Calculated properties

At the WC level, a sheet of Al4TeSe2S (remark: doubtful) shows an ionization energy of 5.49 eV.
At the LDA level, a freestanding sheet of VTaPbS6 shows an ionization energy of 6.28 eV.
According to AM05, a freestanding sheet of ZnPbTe2 (remark: doubtful) has an ionization energy of 5.37 eV.
At the r²SCAN level, a freestanding sheet of ordered Hf0.5Ti0.5Se2 (uniaxial Δa/a0 = +1%, with a the shortest lattice vector) shows an ionization energy of 5.57 eV.
According to PBE, a sheet of AgP2BiSe6 (+1.5% biaxial strain in its plane) has an ionization energy of 5.65 eV.
According to PBE, a sheet of SnAsSe3 has an ionization energy of 5.09 eV.
According to PBEsol, a freestanding sheet of CdI2 has an ionization energy of 6.29 eV.
According to PW91, a sheet of TiSnS4 has an ionization energy of 6.46 eV.
At the PBEsol level, a freestanding sheet of ordered HfSnTe0.5S1.5Se2 (both in-plane lattice constants changed by +2%) shows an ionization energy of 6.02 eV.
At the PBEsol level, a sheet of CdCl2 (+0.8% biaxial strain in its plane) shows an ionization energy of 7.95 eV.
According to optB88-vdW, a freestanding sheet of ordered Hf0.5Zr0.5S2 has an ionization energy of 6.71 eV.
According to HSE06@PBE, a freestanding sheet of GaSe has an ionization energy of 6.29 eV.
At the rev-vdW-DF2 level, a sheet of GeBi2Te4 shows an ionization energy of 5.32 eV.
According to PBE, a freestanding sheet of ordered Ge0.75Sn0.25O (remark: doubtful) has an ionization energy of 5.34 eV.
At the r²SCAN level, a sheet of Hf2ZrS2Se4 (+1.5% uniaxial strain in its plane, at right angles to a shortest lattice vector) (remark: doubtful) shows an ionization energy of 6.11 eV.
At the PBEsol level, a freestanding sheet of SnGePCl (both in-plane lattice constants changed by +0.75%) shows an ionization energy of 5.59 eV.